Computed values

Crystal	Symmetry	Case	Method	Magnetic moment per atom [μB per atom]
CoPtPdNi (100) surface	#119	5.6 Å film	PBEsol+SOC	0.89